Computed values

RPBE on rescaled rev-vdW-DF2 geometries predicts that substitutional Ru on one Si site 2.7 Å below the Si-terminated IrSi(011) surface (axes b < a < c) (remark: the same calculation in rev-vdW-DF2 missed its lab check on pure metals; a whole plane shifted sideways, so it may depend on the slab's size; reference state: a whole plane shifted sideways, so it may depend on the slab's size) has an E_segr from a like site at 4.5 Å depth to this site (negative if exothermic) of 0.32 eV. RPBE//r²SCAN+rVV10 predicts that the reaction HfCl4 → HfCl3* + Cl* (dissociative adsorption) on bare W(110) (1.13 nm² cell) (remark: not checked against measurements) has a reactant adsorption energy (negative if bound) of -1.12 eV, a reaction energy with the separated reactants as the zero of energy, to the product of -0.66 eV and a ΔE_rxn from the separated reactants to the product, at the most favourable site found of -1.17 eV. r²SCAN+rVV10 gives the reaction Si-C + H2 → Si-H + H-C of one molecule with one Si-C bond in amorphous organosilicate dielectric (SiCOH) with a CH2 bridge fraction of 0.25 (model composition Si32C16O48H32) (at one 1.88 Å bond picked as typical, with the attacked Si bonded to 2 O and 2 C, and the leaving C to 2 H and 2 Si at angles of 107°, 108° and 118° to the bond) (remark: this method missed its lab check on reaction energies; the glass is a bond-switching model) a G(products) − G(reactants) at 25 °C with each gas at 1 bar of 0.99 eV, a G(products) − G(reactants) at 400 °C with each gas at 1 bar of 1.49 eV and a G(products) − G(reactants) at 900 °C with each gas at 1 bar of 2.16 eV. optB88-vdW//rev-vdW-DF2 predicts that iodine adatom layer on the RhAl(110) surface exposing both aluminum and rhodium (1.01 nm² cell) (remark: not checked against measurements) has a mean energy of formation per adsorbate from I2(g) at 6.9 per nm² of -1.49 eV and a mean energy of formation per adsorbate from I2(g) at 7.9 per nm² of -1.30 eV. hybrid DFT (HSE06) predicts that the Cu_Si defect in quartz (silica) (P3221, no. 154) (in its lowest form at each charge) (remark: not checked against measurements) has a relaxation volume ΔV_rel of the 0 charge state of 0.3 Å3. harmonic transition-state theory on optB88-vdW//rev-vdW-DF2 gives the reaction Mo((CH3)3CN)2(NH)* → Mo((CH3)3CN)2N* + H* on Mo/N-terminated β-Mo2N(001) (remark: the same calculation in rev-vdW-DF2 missed its lab check on barriers; the program warned about an electronic state) a decadic logarithm of the forward rate coefficient in s⁻¹ at 200 °C of 2.0, a decadic logarithm of the forward rate coefficient in s⁻¹ at 300 °C of 4.0, a decadic logarithm of the forward rate coefficient in s⁻¹ at 400 °C of 5.3 and a log10 kb (s⁻¹ per site, unit coverages) at 300 °C of 4.8. DFT (r2SCAN) predicts that the defect pair of titanium and off-center sulfur, each replacing one aluminum atom, in Al (aluminum) (Fm-3m, no. 225) (108-site supercell, 4.44 Å apart, on lattice sites 4.88 Å apart, sharing 2 host neighbours, S beside 5 Al) has a d_min(S-Al) of 2.32 Å and an off-centre shift of sulfur relative to its lattice site of 0.69 Å. PBEsol + transition-state theory with r²SCAN vibrations gives Al vacancy in CuAl2 (I4/mcm) (remark: the same calculation in r2SCAN missed its lab check on diffusion in compounds) a log10 D_defect (cm²/s) at 300 °C, in-plane (⊥ c) of -7.1. ωB97M-V/SMD//B3LYP-D4 predicts that the aqueous cleavage of the Si-N bond of Si(NHSiH3)2F-NHSiH3 (a cluster model of silicon nitride) by HO2⁻ (keeping its O-O bond) (3 further explicit waters, etchant at 1 mol/L, associative path) (remark: this method missed its lab check) has a relative electronic energy of the pre-reactive complex (separated reactants set to zero) of -35.8 kJ mol⁻¹, an electronic energy of transition state 1 (silicon–oxygen bond formation) referenced to the infinitely separated reactants of -28.6 kJ mol⁻¹, an electronic energy of the first intermediate (adduct) relative to the separated reactants of -95.7 kJ mol⁻¹, an electronic energy of the second transition state (hydrogen transfer) with respect to the isolated reactants of -41.1 kJ mol⁻¹, an INT2 (adduct) electronic energy relative to infinitely separated reactants of -49.4 kJ mol⁻¹ and a ΔEel of the Si–N bond-breaking transition state TS3 vs. separated reactants of -36.1 kJ mol⁻¹. transition-state theory on rev-vdW-DF2//r²SCAN+rVV10 predicts that the reaction N-H* + MoO2Cl2 → N-MoO2Cl* + HCl at a full inhibitor layer of acetic acid (bound by AcOH + NH2* → C2H3O2* + NH3; 4.3 per nm²), less one molecule per cell, on amorphous Si3N4, surface groups: 4.3 NH2/nm² + 4.3 NH/nm² (1.16 nm² cell, gas at 10 Pa) (remark: not checked against measurements; its edge-sharing tetrahedra may be unusually reactive; one patch of a glass that a learned potential made; the slab has a lower form; with estimated vibrations) has a log10 of net reaction events per site per second at 250 °C, disregarding competing reactions of -1.0, a log10 of net reaction events per site per second at 400 °C, disregarding competing reactions of -0.9 and a log10 of net reaction events per site per second at 550 °C, disregarding competing reactions of -0.8. B2GP-PLYP-D3(BJ)//ωB97X-D3(BJ) gives the reaction TeH(SH)(g) → TeH(g) + SH(g) (remark: not checked against measurements) a bond cleavage energy at 0 K of 2.06 eV. DFT (r2SCAN) gives a freestanding [111]-oriented nanowire, 0.47 nm in diameter, of Ag (silver) (Fm-3m, no. 225) (7 atoms per repeat) (remark: magnetic here, unlike the bulk, perhaps spuriously; another spin state competes) a DOS at EF of 0.584 states/(eV atom). ωB97M-V with measured sublimation enthalpies and rev-vdW-DF2's formation energy of the solid gives the reaction 3 MoI4(g) + 1/2 Si2Cl6(g) + 3/2 H2(g) → Mo3Si(s) + 6 I2(g) + 3 HCl(g) (remark: this method missed its lab check) a reaction enthalpy ΔH at T = 298 K of 1.00 eV. rev-vdW-DF2 gives H2* on CH2CHCH2-precovered Rh(111), 2.0 CH2CHCH2 nm⁻² (1.01 nm² cell) (remark: it may split as it lands) a net QTAIM charge on the adsorbate of -0.01 e, a ΔWF on adsorption of -0.09 eV and a maximum harmonic vibrational wavenumber of the adsorbate of 2125 1/cm. HSE06 on r²SCAN geometries predicts that an In atom (bonded to 6 O; 3.88 Å from the defect) at an O vacancy holding two H (charge +2; as one H on metal and a hydroxyl; the missing O was bonded to 2 In and 1 Zn; nearest metals In at 2.1 Å, Zn at 2.1 Å, In at 2.2 Å, Ga at 2.9 Å and Zn at 3.4 Å) in amorphous InGaZnO4 (cooled at 3 K/ps) (remark: such values missed their lab check, which had only other elements; a learned potential made the glass) has a C_Q(¹¹⁵In) of 216 MHz. rev-vdW-DF2 predicts that Br-adsorbed γ-TiAl(110), Al-terminated (1.37 nm² cell) (remark: the surface itself rearranges; at best metastable in rev-vdW-DF2; may be far too high, as forms that rebuild the surface were set aside) has a work function at a coverage of 9.5 per nm² of 5.35 eV and a mean atoms-in-molecules (Bader) net charge per adsorbate at 9.5 per square nanometre of -0.75 e. DFT (r2SCAN) gives Co on Zr's site in monoclinic ZrO2 (P21/c) (in its lowest form at each charge) (remark: a doubtful electronic state; not checked against measurements) a relaxation volume ΔV_rel of the 0 charge state of -3.8 Å3. r²SCAN ΔSCF on r²SCAN+rVV10 geometries gives a B atom (in BCl2; bonded to 2 Cl, and to N of the surface) of reacted BCl3 (split into BCl2 (on N) and Cl (on Ga)) on bare GaN(10-10) (coverage 1.01 per nm²) (remark: not checked against measurements; other products may be lower; less sure, as electrons probably drifted into a level that the hole pulls down) a B 1s binding energy shift relative to B bonded to 3 Cl in gas-phase BCl3 of -2.36 eV and a final-state relaxation contribution to the B 1s chemical shift from boron bonded to 3 chlorine atoms in the free BCl3 molecule of -2.00 eV. DFT (r2SCAN) predicts that the Gd_W defect in WO3 (tungsten trioxide) (P21/c, no. 14) has an unpaired electron count excluding 4f shells at charge -2 of 1 and an unpaired electron count excluding 4f shells at charge -3 of 0.0. PBE0-D3(BJ) gives gaseous Si(NH2)(OMe)3 a Si-N bond length (central atom to ligand) of 1.697 Å, a Si-O bond length (central atom to ligand) of 1.632 Å, a partial charge on the central Si from IAO population analysis of 1.76 e and an atoms-in-molecules (AIM) charge of the central Si atom of 3.25 e. RPBE//r²SCAN+rVV10 predicts that germanium (100) surface, initially bare with p(2×2) buckled dimers, with 12.5 × 10¹⁴ Cl atoms/cm² adsorbed (1.28 nm² cell) (remark: a rebuilt layer, which a real surface needn't reach; r2SCAN+rVV10 missed its lab check on level shifts) has a vacuum level shift relative to the unmodified surface, referenced to the electrostatic potential deep in the slab of 1.57 eV. RPBE predicts that a single Ru atom adsorbed on a pseudomorphic Co bilayer on Cu(100) (remark: not checked against measurements; the added element's arrangement is assumed) has an adatom migration barrier for hopping in the most favorable direction of 0.872 eV and an activation energy for adatom exchange with a surface atom of 0.872 eV. transition-state theory on optB88-vdW//r²SCAN+rVV10 predicts that the reaction Si-H* + HfI4 → Si-I* + HfHI3 on Si(100)-(2×1), with one H on each dimer atom (1.18 nm² cell, gas at 10 Pa) (remark: not checked against measurements) has an Ea for desorption of the gaseous product (Arrhenius, 250 °C) of 0.82 eV and a base-10 logarithm of the product desorption rate constant in s⁻¹ at 250 °C of 10.4. hybrid DFT (HSE06) gives the Mg_Sn defect in tetragonal rutile tin dioxide (charge -2) an on-site IFC of Mg (softest axis) of 7.8 eV/Å², an on-site IFC of Mg (intermediate axis) of 8.9 eV/Å² and a largest eigenvalue of the on-site force-constant matrix of Mg of 12.8 eV/Å².